DFT results

crystal & symmetry & functional & remark & formation energy [eV per atom] \\
\hline
CrFe$_2$Ir$_9$ & P$\bar{3}$m1 & PBEsol & - & -0.1 \\
RbScGeBr$_6$ & P312 & r2SCAN & - & -1.6 \\
Zr$_8$AgAuGa$_2$ & P422 & LDA & doubtful: it includes the strain energy of another functional's geometry & -0.3 \\
SnHfNb$_2$S$_8$ & P2/m & BEEF-vdW & doubtful: it includes the strain energy of another functional's geometry & -1.0 \\
Al$_3$AsSb$_2$ & I$\bar{4}$m2 & r2SCAN+rVV10 & - & -0.3 \\
KNaMg2As2 & P4mm & PBEsol & - & -0.6 \\
Cu$_5$Au & C2/m & r2SCAN & - & 0.0 \\
LaInSe2 & P21/m & r2SCAN & - & -1.6 \\
tetragonal Ga$_{2}$MoTa$_{2}$V & P$\bar{4}$m2 & HSE06 & - & -0.3 \\
Zn3Sn2Te5 & C2/m & r2SCAN+SOC & doubtful: it includes the strain energy of another functional's geometry & -0.2 \\
ScCoFeGe2 & I-4m2 & rMS-RPBEl & - & -0.5 \\
Sn$_3$PtS$_6$Se$_2$ & P3m1 & r2SCAN+rVV10 & doubtful: it includes the strain energy of another functional's geometry & -0.5 \\